Pt<sub>2</sub>S<sub>2</sub>SeTe (No. 8), neutral antisite selenium on the tellurium sublattice (site 2 of 2), supercell of 36 atoms; DFT (LDA); density of states N(E) averaged over approximately E<sub>F</sub> ± 0.4 eV: 0.231 states/eV per atom
Nb3N2 (R-3c), (10-11) surface, 8.7 Å film; HISS; WF: 3.20 eV
RhPt2CuNi4 (I4/mmm); DFT-r2SCAN; density of states N(E) averaged over approximately E<sub>F</sub> ± 0.4 eV: 1.074 states/eV per atom; spin polarization near the Fermi level: -49.37 %; maximum local spin moment: 0.843 μB; alloy formation enthalpy from the I4/mmm parent compounds RhPt<sub>2</sub>Cu<sub>5</sub> and RhPt<sub>2</sub>Ni<sub>5</sub>: 6.958 meV per atom
MnNiF<sub>6</sub> (No. 148), titanium incorporated on the manganese sublattice, substituted fraction x = 1/4; MVS; theoretical widest DOS gap near the Fermi level E<sub>F</sub>: 0.982 eV; theoretical HOMO-LUMO gap: 0.982 eV